Calculated properties

Q: What does HSE06 give for BaMn2Bi2 [I4/mmm]?
A: The calculated band gap is 0.7 eV.